Simulation summary

* Sn on Ga's site near the interface of amorphous Al2O3 on amorphous InGa3Zn2O8, 0.7 Å into the amorphous InGa3Zn2O8 from interface 1: HSE06 (remark: one site in one model; the glass itself may hold the carrier; includes a wider rearrangement of the stack; this method missed its lab check) Et − Ev (+1/-1), a-InGa₃Zn₂O₈ 2.81 eV
* oxygen vacancy near the a-HfO₂/a-InGa₃Zn₂O₈ interface, at a depth of 0.9 Å in amorphous HfO₂ from interface 2, with 2 Hf and 1 Zn nearest neighbors: TASK (remark: one site in one model; a metastable level in HSE06; not converged with the cell's size; the same calculation in HSE06 missed its lab check) Et − Ev (+1/0), a-InGa₃Zn₂O₈ 2.25 eV